First-principles data

bond scission of adsorbed NHN that gives NH* and N* on nickel (111) by optB88-vdW//rev-vdW-DF2 (remark: not checked against measurements) => reaction energy (each species adsorbed separately) -1.36 eV
amorphous SiOCN with 11% H (modelled as Si40O40N18C10H14), reaction Si-N + NH3 → Si-NH2 + H-N of one molecule with one Si-N bond, at one 1.8 Å bond picked for a low transition state, with the attacked Si bonded to 1 O, 2 N and 1 C, and the leaving N to 3 Si at angles of 111° and 131° to the bond by r²SCAN+rVV10 (remark: this method missed its lab check on reaction energies; the glass is a bond-switching model) => reaction energy (from the free gas and the empty glass, negative if favourable) -0.64 eV
the reaction TiI3* → TiI2* + I* on N/Ti-terminated TiN(100) by r²SCAN+rVV10//rev-vdW-DF2 (remark: this method puts whole depositions too far uphill) => reaction energy (each species adsorbed separately) 0.45 eV
the reaction Rh(C2H4)(Cp)* → Rh(C2H4)* + (Cp)* on Rh(111) by RPBE//rev-vdW-DF2 (remark: this method puts whole depositions too far uphill) => reaction energy (each species adsorbed separately) -0.72 eV
the reaction BF3* → BF2* + F* on Ir(211) by r²SCAN+rVV10//rev-vdW-DF2 (remark: not checked against measurements) => reaction energy (each species adsorbed separately) -0.06 eV
reaction MoCp2Cl2* + O* → MoCpCl2* + cyclo[CH(O)CHCHCHCH]* on Mo(110) by rev-vdW-DF2 (remark: this method puts whole depositions too far uphill) => reaction energy (each species adsorbed separately) -1.27 eV
reaction Ti(N(CH3)2)4* → Ti(N(CH3)2)3* + N(CH3)2* on Si-terminated TiSi(210) (axes b < c < a) by optB88-vdW//rev-vdW-DF2 (remark: this method puts whole depositions too far uphill) => reaction energy (each species adsorbed separately) -0.81 eV
reaction AlH(N(CH3)2)* → AlH* + N(CH3)2* on Al-terminated γ-TiAl(110) by optB88-vdW//rev-vdW-DF2 (remark: this method puts whole depositions too far uphill) => reaction energy (each species adsorbed separately) 0.23 eV
clean GaAs (110), reaction Be (adatom) + Ga (top layer) → Be (top layer) + Ga (adatom) (an adatom's exchange into the top layer), 1.35 nm² surface cell by rev-vdW-DF2//r²SCAN+rVV10 (remark: not checked against measurements) => reaction energy -0.93 eV
CH3(ads) → CH2(ads) + H(ads) on NiAl(110) with mixed Al/Ni termination by optB88-vdW//rev-vdW-DF2 (remark: not checked against measurements) => reaction energy (each species adsorbed separately) 0.43 eV
reaction HCOOH* + F* → HCOO* + HF* on the Ru(0001) surface by optB88-vdW//rev-vdW-DF2 (remark: not checked against measurements) => reaction energy (each species adsorbed separately) -0.28 eV
hydrogenated amorphous silicon carbide (a-SiC:H, 42 at.% H, Si40C44H60 cell), reaction Si-Si + NH3 → Si-NH2 + H-Si of one molecule with one Si-Si bond, at one 2.39 Å bond picked for a low product, with the attacked Si bonded to 1 H, 2 C and 1 Si, and the leaving Si to 2 C and 2 Si at angles of 95°, 115° and 130° to the bond by r²SCAN on r²SCAN+rVV10 geometries (remark: the same calculation in r2SCAN+rVV10 missed its lab check on reaction energies; the glass is a bond-switching model) => reaction energy (from the free gas and the empty glass, negative if favourable) -0.14 eV